Simulation summary

The Li_Si defect in 4H-SiC (4H polytype, quasi-cubic Si site, charge q = 0, spin moment 3 μ_B, isotropic average) was studied in r2SCAN + T-matrix and Boltzmann transport (remark: this method missed its lab check; leaves out scattering by the defect's spin or reorientation; the change in the bonds probably reaches beyond the atoms calculated), where its phonon thermal conductivity at 300 K and a defect density of 1 × 10¹⁷ cm⁻³ equals 428 W/mK, its 300 K lattice thermal conductivity at a defect density of 1E18 cm-3 equals 418 W/mK, its κ_lat(300 K) at a defect concentration of 1×10¹⁹ cm⁻³ equals 353 W/mK and its phonon thermal conductivity at 300 K and a defect density of 1 × 10²⁰ cm⁻³ equals 191 W/mK.